First-principles data

crystal, system, theory, remark, segregation energy from the film's middle (negative if favorable) [eV per La]
"substrate-free ZrO2 film 6 cation layers thick, cut parallel to the (101) plane of the tetragonal P42/nmc crystal", "indexed on a 3.6 × 3.6 × 5.2 Å cell, 1×2 cell, bare, doped with 2 La for Zr and 1 O vacancy per 91 Å² cell, dopants in the outermost cation layer", one-shot HSE06 on r2SCAN+rVV10 orbitals and geometries, the same calculation in r2SCAN+rVV10 missed its lab check; the doped film is only metastable with the dopants in the middle, -1.681
vacuum-separated Hf0.5Zr0.5O2 (001) slab containing 6 cation layers and constructed from the monoclinic structure (space group P21/c), "Hf and Zr in alternate planes, 2×1 cell, bare, doped with 1 La for Hf and 1 F for O per 53 Å² cell, dopants in the outermost cation layer at the face with the lower vacuum level before doping", LDA on r2SCAN+rVV10 geometries, the same calculation in r2SCAN+rVV10 missed its lab check, -2.176
vacuum-separated HfO2 (-111) slab containing 6 cation layers and constructed from the monoclinic structure (space group P21/c), "2×1 cell, bare, doped with 2 La for Hf and 1 O vacancy per 87 Å² cell, dopants in the second cation layer", PBEsol on r2SCAN+rVV10 geometries, the same calculation in r2SCAN+rVV10 missed its lab check, -0.175